DFT results

We ran r2SCAN+rVV10 on a self-trapped electron polaron in triclinic ZnC6H2O4N2·2H2O in P-1 and found that its trapping energy E_trap is 0.36 eV, its level position below the CBM is 1.27 eV, its lattice distortion energy is 0.91 eV and its activation energy for hopping is 0.14 eV.